Formula; Symmetry; System; Theory; Remark; Electronic DOS in a window of about ±0.2 eV centered on the Fermi energy [states/eV per atom]
CaCo2Si2; I4/mmm; (100) surface, 5.8 Å film; hybrid DFT (HSE06); -; 0.489
CaRhSiN; P4/nmm; (100) surface, 3.9 Å film; DFT (PBEsol); doubtful; 0.159
Ti6Sn2O; P-3m1; (0001) surface, 18.9 Å film; DFT-LDA; -; 1.195
Hf2ZrIn3; -; (010) slab, about 13 Å thick ({110} on the underlying tetragonal axes); DFT (PBEsol); -; 0.686
orthorhombic Ca2IrPdZn; Imm2; -; DFT (r2SCAN); -; 0.346
PdZrSb2; -; (100) film, about 8 Å thick (on the ordered crystal's own axes); DFT (PBEsol); -; 0.690
tetragonal PtPd5Ag4; P4/mmm; -; OFR2; doubtful; 0.798
orthorhombic Zr2ZnAl; Amm2; (010) face, 10.1 Å film; BEEF-vdW; -; 1.161
tetragonal ScRu2P2; I4/mmm; (100) face, 4.0 Å film; hybrid DFT (HSE06); -; 0.590
Rh; -; (0001) film, about 13 Å thick, with Ru for the outermost Rh; DFT (PBEsol); -; 1.395
triclinic AuBi2F12; P-1; freestanding sheet, 1 layer; rVV10; -; 0.316
Ti4InGeN2; P-6m2; -; r2SCAN+SOC; -; 0.522